Computed values

| Crystal | Symmetry | Functional | Remark | ΔH_mix relative to Sc₃AsSe (P21/m) and Sc₃AsS (P21/m) [meV per atom] |
|---|---|---|---|---|
| Sc₆As₂SeS | Pm, monoclinic | HISS | doubtful: it includes the strain energy of another functional's geometry | 4.496 |